Computed values

Q: What does PBEsol give for trigonal In2NiSn (space group P3m1) (at 8 GPa)?
A: The electronic density of states near the Fermi level (within about 0.2 eV) is 0.505 states/eV per atom.

Q: What does LDA give for tetragonal CHfN2Nb2 (space group I4mm) (on the lattice of TiNb2CN2)?
A: The electronic density of states near the Fermi level (within about 0.2 eV) is 0.314 states/eV per atom.

Task: estimate the LDA result for Sn2Si3 (space group Imm2) (+1% biaxial strain in the (100) plane).
Answer: electronic density of states near the Fermi level (within about 0.2 eV) 0.058 states/eV per atom, total energy per atom referenced to zero strain 2.472 meV/atom and half-trace of the in-plane stress tensor (compression negative) 1.403 GPa

Task: estimate the LDA result for rhombohedral C3Ge2 (space group R3m).
Answer: electronic density of states near the Fermi level (within about 0.2 eV) 0.155 states/eV per atom

Task: estimate the LAK result for tetragonal Al2As4InSc (space group I4/mmm).
Answer: electronic density of states near the Fermi level (within about 0.2 eV) 0.318 states/eV per atom

Q: What does r²SCAN give for tetragonal BaClNNa2 (space group P4/mmm)?
A: The electronic density of states near the Fermi level (within about 0.2 eV) is 0.178 states/eV per atom.

Q: What does PBEsol give for Nb3RuN4 (space group P3m1) (-0.75% biaxial strain in the (0001) plane)?
A: The electronic density of states near the Fermi level (within about 0.2 eV) is 0.421 states/eV per atom, the total energy per atom referenced to zero strain is 1.677 meV/atom and the half-trace of the in-plane stress tensor (compression negative) is -3.248 GPa.

Task: estimate the vdW-DF-C09 result for orthorhombic Ir7Pt (space group Cmmm) (-1.2% biaxial strain in the (010) plane).
Answer: electronic density of states near the Fermi level (within about 0.2 eV) 0.956 states/eV per atom, total energy per atom referenced to zero strain 6.629 meV/atom and half-trace of the in-plane stress tensor (compression negative) -6.893 GPa